C15 Os2La, r2SCAN structure; r2SCAN + Boltzmann transport with a constant mean free path (remark: this method missed its lab check); apparent carrier density from the size of the mean Hall coefficient at 295 K 2.54 ×10²² cm⁻³; Hall mobility at 295 K per nm of mean free path 2.25 cm²/(V s)
InTe (Fm-3m, #225), r2SCAN structure; r2SCAN + spin-orbit coupling + Boltzmann transport with a constant mean free path (remark: the same calculation in r2SCAN missed its lab check; without dispersion, so weakly bound layers or chains may lie too far apart); apparent carrier density from the size of the mean Hall coefficient at 295 K 1.70 ×10²² cm⁻³; Hall mobility at 295 K per nm of mean free path 3.00 cm²/(V s)
GaNiY (Pnma, #62), r2SCAN structure, axes b < a < c; HSE06 + Boltzmann transport with a constant mean free path (remark: the same calculation in r2SCAN missed its lab check); apparent carrier density from the size of the mean Hall coefficient at 295 K 2.13 ×10²² cm⁻³; Hall mobility at 295 K per nm of mean free path 1.79 cm²/(V s)
Al4Pt4Ba3 (Cmcm, #63), r2SCAN structure, axes b < a < c; r2SCAN + spin-orbit coupling + Boltzmann transport with a constant mean free path (remark: the same calculation in r2SCAN missed its lab check); apparent carrier density from the size of the mean Hall coefficient at 295 K 1.90 ×10²² cm⁻³; Hall mobility at 295 K per nm of mean free path 0.908 cm²/(V s)
InAu5K3 (Imma, #74), r2SCAN structure, axes a < c < b; r2SCAN + spin-orbit coupling + Boltzmann transport with a constant mean free path (remark: the same calculation in r2SCAN missed its lab check); apparent carrier density from the size of the mean Hall coefficient at 295 K 0.381 ×10²² cm⁻³; Hall mobility at 295 K per nm of mean free path 4.03 cm²/(V s)
NiCaGe2 (Cmcm, #63), r2SCAN structure, axes c < a < b; PBEsol + Boltzmann transport with a constant mean free path (remark: the same calculation in r2SCAN missed its lab check); apparent carrier density from the size of the mean Hall coefficient at 295 K 4.48 ×10²² cm⁻³; Hall mobility at 295 K per nm of mean free path 1.06 cm²/(V s)
MgSr (Pm-3m, #221), r2SCAN structure; r2SCAN + spin-orbit coupling + Boltzmann transport with a constant mean free path (remark: the same calculation in r2SCAN missed its lab check); apparent carrier density from the size of the mean Hall coefficient at 295 K 5.88 ×10²² cm⁻³; Hall mobility at 295 K per nm of mean free path 0.742 cm²/(V s)
skutterudite Ru4SrSb12, r2SCAN structure; PBEsol + Boltzmann transport with a constant mean free path (remark: the same calculation in r2SCAN missed its lab check; may not be converged); apparent carrier density from the size of the mean Hall coefficient at 295 K 0.548 ×10²² cm⁻³; Hall mobility at 295 K per nm of mean free path 2.29 cm²/(V s)
Al2Ru3La5 (I213, #199), r2SCAN structure; LAK + Boltzmann transport with a constant mean free path (remark: the same calculation in r2SCAN missed its lab check); apparent carrier density from the size of the mean Hall coefficient at 295 K 3.28 ×10²² cm⁻³; Hall mobility at 295 K per nm of mean free path 0.620 cm²/(V s)
CuLi2P (P63/mmc, #194), r2SCAN structure; PBEsol + Boltzmann transport with a constant mean free path (remark: the same calculation in r2SCAN missed its lab check; so anisotropic that a polycrystal's value can lie far from the mean); apparent carrier density from the size of the mean Hall coefficient at 295 K 1.47 ×10²² cm⁻³; Hall mobility at 295 K per nm of mean free path 1.06 cm²/(V s)
RuScP (P-62m, #189), r2SCAN structure; LAK + Boltzmann transport with a constant mean free path (remark: the same calculation in r2SCAN missed its lab check; so anisotropic that a polycrystal's value can lie far from the mean); apparent carrier density from the size of the mean Hall coefficient at 295 K 0.364 ×10²² cm⁻³
Re4YSi2 (P42/mnm, #136), r2SCAN structure; LAK + Boltzmann transport with a constant mean free path (remark: the same calculation in r2SCAN missed its lab check; so anisotropic that a polycrystal's value can lie far from the mean); apparent carrier density from the size of the mean Hall coefficient at 295 K 7.88 ×10²² cm⁻³; Hall mobility at 295 K per nm of mean free path 0.468 cm²/(V s)
OsNbTe4 (Pmn21, #31), r2SCAN structure, axes a < b < c; PBEsol + Boltzmann transport with a constant mean free path (remark: the same calculation in r2SCAN missed its lab check; without dispersion, so weakly bound layers or chains may lie too far apart; so anisotropic that a polycrystal's value can lie far from the mean); apparent carrier density from the size of the mean Hall coefficient at 295 K 0.344 ×10²² cm⁻³; Hall mobility at 295 K per nm of mean free path 3.10 cm²/(V s)
Al3Os2 (I4/mmm, #139), r2SCAN structure; r2SCAN + Boltzmann transport with a constant mean free path (remark: this method missed its lab check; so anisotropic that a polycrystal's value can lie far from the mean); apparent carrier density from the size of the mean Hall coefficient at 295 K 2.03 ×10²² cm⁻³; Hall mobility at 295 K per nm of mean free path 1.93 cm²/(V s)
BiPd3 (Pmma, #51), r2SCAN structure, axes c < b < a; r2SCAN + Boltzmann transport with a constant mean free path (remark: this method missed its lab check); apparent carrier density from the size of the mean Hall coefficient at 295 K 2.62 ×10²² cm⁻³; Hall mobility at 295 K per nm of mean free path 1.25 cm²/(V s)
Sc3Cu4Ge4 (Immm), r2SCAN structure, axes a < b < c; HSE06 + Boltzmann transport with a constant mean free path (remark: the same calculation in r2SCAN missed its lab check; so anisotropic that a polycrystal's value can lie far from the mean); apparent carrier density from the size of the mean Hall coefficient at 295 K 0.817 ×10²² cm⁻³; Hall mobility at 295 K per nm of mean free path 2.55 cm²/(V s)
CsCl-type CdSr, r2SCAN structure; PBEsol + Boltzmann transport with a constant mean free path (remark: the same calculation in r2SCAN missed its lab check); apparent carrier density from the size of the mean Hall coefficient at 295 K 8.39 ×10²² cm⁻³; Hall mobility at 295 K per nm of mean free path 0.497 cm²/(V s)
antiperovskite Y3TlC (Pm-3m), r2SCAN structure; LAK + Boltzmann transport with a constant mean free path (remark: the same calculation in r2SCAN missed its lab check; its Fermi surface is small, so slight doping could change this greatly); apparent carrier density from the size of the mean Hall coefficient at 295 K 0.0284 ×10²² cm⁻³; Hall mobility at 295 K per nm of mean free path 7.15 cm²/(V s)
Tl2Pt3 (P63/mmc, #194), r2SCAN structure; r2SCAN + spin-orbit coupling + Boltzmann transport with a constant mean free path (remark: the same calculation in r2SCAN missed its lab check; the mean Hall coefficient's sign depends on the scattering that is assumed); apparent carrier density from the size of the mean Hall coefficient at 295 K 0.808 ×10²² cm⁻³; Hall mobility at 295 K per nm of mean free path 0.750 cm²/(V s)
Pb3Li8 (R-3m, #166), r2SCAN structure; PBEsol + Boltzmann transport with a constant mean free path (remark: the same calculation in r2SCAN missed its lab check; so anisotropic that a polycrystal's value can lie far from the mean); apparent carrier density from the size of the mean Hall coefficient at 295 K 2.94 ×10²² cm⁻³; Hall mobility at 295 K per nm of mean free path 0.897 cm²/(V s)
Ir2Y5 (C2/c, #15), r2SCAN structure, axes b < c < a; LAK + Boltzmann transport with a constant mean free path (remark: the same calculation in r2SCAN missed its lab check); apparent carrier density from the size of the mean Hall coefficient at 295 K 2.00 ×10²² cm⁻³; Hall mobility at 295 K per nm of mean free path 0.928 cm²/(V s)
La2C3 (I-43d, #220), r2SCAN structure; r2SCAN + Boltzmann transport with a constant mean free path (remark: this method missed its lab check; the bands' parts of the mean Hall coefficient nearly cancel, so unequal scattering could change even its sign); apparent carrier density from the size of the mean Hall coefficient at 295 K 1.99 ×10²² cm⁻³; Hall mobility at 295 K per nm of mean free path 0.687 cm²/(V s)
Hg2Cs (Imma, #74), r2SCAN structure, axes a < b < c; LAK + Boltzmann transport with a constant mean free path (remark: the same calculation in r2SCAN missed its lab check); apparent carrier density from the size of the mean Hall coefficient at 295 K 2.67 ×10²² cm⁻³; Hall mobility at 295 K per nm of mean free path 0.835 cm²/(V s)
Re2ScO6 (P21/c, #14), r2SCAN structure, axes b < c < a; LAK + Boltzmann transport with a constant mean free path (remark: the same calculation in r2SCAN missed its lab check; so anisotropic that a polycrystal's value can lie far from the mean); apparent carrier density from the size of the mean Hall coefficient at 295 K 1.32 ×10²² cm⁻³; Hall mobility at 295 K per nm of mean free path 1.74 cm²/(V s)